{"compound": "amorphous oxide with a metal composition of In:Ga:Zn = 1:3:2", "system": "In atom (bonded to 5 O; 2.22 Å from the defect) at an O vacancy (charge +2; the missing O was bonded to 2 In and 2 Zn; nearest metals In at 2.0 Å, In at 2.2 Å, Zn at 2.7 Å, Zn at 3.2 Å and Zn at 3.7 Å)", "method": "LAK on r²SCAN geometries", "remark": "such values missed their lab check, which had only other elements; a learned potential made the glass", "¹¹⁵In quadrupolar coupling constant C_Q [MHz]": 340}